1. LiAlSe2 in P-4m2, temperature: 300, mass of: Li, mass: 24.3: Boltzmann equation in r2SCAN+rVV10, with Li's mass set to 24.3 off-diagonal share of the phonon thermal conductivity at 300 K from r2SCAN Boltzmann transport with one atomic species assigned a different mass 0.00 %, 4-phonon to total scattering rate ratio τ_4ph⁻¹/τ_tot⁻¹ for heat-carrying modes with one element's mass rescaled (phonon BTE, r2SCAN, 300 K) 15.0 %, κ-weighted median phonon MFP at 300 K with mass substitution on one element (Boltzmann transport, r2SCAN meta-GGA) 59.3 nm, κ_L along a at 300 K (BTE, r2SCAN, one element's mass modified) 18.91 W/mK, r2SCAN lattice thermal conductivity κ_lat in the b direction at 300 K from the Boltzmann transport equation with one element's mass altered 18.91 W/mK, κ_ph ∥ c (300 K, phonon BTE, DFT-r2SCAN, modified mass for one element) 8.13 W/mK
2. K3Tc4O12 in Im-3m: r2SCAN+rVV10 shear modulus of elasticity 131 GPa, Young's modulus of elasticity 328 GPa
3. ScMoC2 in P63/mmc, (10-12) surface: r²SCAN surface energy 2.01 J/m²
4. Zr7N8 in Fm-3m: r²SCAN shear modulus of elasticity 162 GPa, Young's modulus of elasticity 396 GPa
5. YMgAlB6 in Pmma: r²SCAN calculated density 3.81 g cm⁻³, formation energy ΔE_cp relative to the most competing phases -4 meV/atom, energy of cohesion 5.61 eV/atom, total DOS at the Fermi energy 0.11 per eV per atom
6. TaW2 in P-3m1: r2SCAN, intrinsic part, bands filled at 300 K r²SCAN intrinsic SHC for a spin current polarized along its flow direction 40 ħ/e S/cm, spin Hall conductivity (r2SCAN) -905 ħ/e S/cm
7. AlBO3 in C2/c: r2SCAN with the gap of HSE06, with independent particles highest principal refractive index n_max (λ → ∞) 1.72, oscillator energy in the single-oscillator model of refractive index dispersion 16.2 eV
8. InGeAsS in R3m, wavelength: 580, thickness: 500, diameter: 5, bias: 0, gap: HSE06, bands: semilocal: HSE06, with r2SCAN's spin-orbit correction computed absorber energy bandgap (E_g) in the photodiode 1.28 eV
9. alpha-Si3N4 in P31c: Meep, on r2SCAN with the gap of HSE06 extinction ratio of the wire-grid polariser at a wavelength of 193 nm 0.7 dB, WGP transmission T (λ = 193 nm) 94 %
10. GaP3N6 in P1: Slack's formula on r2SCAN's elastic constants lattice thermal conductivity estimated with the Slack equation at 300 K 35.6 W/mK
11. ordered CsHg0.75Zn0.25In0.5Al0.5Te3(11-1) surface in C2/c: r²SCAN (remark: may be polar) surface energy 0.27 J/m²
12. spinel CuAl5S8: r²SCAN bulk modulus K 98 GPa